## FrAsBrF<sub>3</sub> (No. 12)
r2SCAN meta-GGA results
mean Bader effective charge Q<sub>B</sub> of Fr: 0.93 e
mean Bader effective charge Q<sub>B</sub> of As: 1.95 e
mean Bader effective charge Q<sub>B</sub> of Br: -0.71 e
mean Bader effective charge Q<sub>B</sub> of F: -0.73 e

## potassium cerium actinium selenide K<sub>4</sub>Ce<sub>3</sub>AcSe<sub>8</sub> (No. 166)
r2SCAN+rVV10 results
mean Bader effective charge Q<sub>B</sub> of K: 0.80 e
mean Bader effective charge Q<sub>B</sub> of Ce: 1.82 e
mean Bader effective charge Q<sub>B</sub> of Ac: 1.99 e
mean Bader effective charge Q<sub>B</sub> of Se: -1.33 e

## Th(AsO<sub>4</sub>)F (No. 12)
r2SCAN meta-GGA results
mean Bader effective charge Q<sub>B</sub> of Th: 2.97 e
mean Bader effective charge Q<sub>B</sub> of As: 2.89 e
mean Bader effective charge Q<sub>B</sub> of O: -1.27 e
mean Bader effective charge Q<sub>B</sub> of F: -0.78 e

## Pb3Te2Cl2 (C2/m)
r2SCAN+rVV10 results
mean Bader effective charge Q<sub>B</sub> of Pb: 0.96 e
mean Bader effective charge Q<sub>B</sub> of Te: -0.74 e
mean Bader effective charge Q<sub>B</sub> of Cl: -0.70 e